ωB97M-V//r2SCAN+rVV10 run on m-HfO2(-111) fluorinated to 18.3 F per nm², reaction Hf* + 4 F* + 3 NH3(g) → Hf vacancy + HfF(NH2)3(g) + 3 HF(g) at a top Hf atom (originally bonded to 6 F; already out on the surface, 6.3 Å from its lattice site), after surface restructuring, in a cell of 1.31 nm² (remark: r2SCAN+rVV10 missed its lab check on which materials etch; the surface has many rebuilt forms, and lower ones may exist; the surface is metastable, as it has a lower form) finished: total reaction energy per atom removed = 6.11 eV